Simulation summary

| compound | space group | case | functional | surface energy γ [J/m^2] |
|---|---|---|---|---|
| TiVC | I41md | (110) surface, 4.3 Å film | DFT (PBEsol) | 2.22 |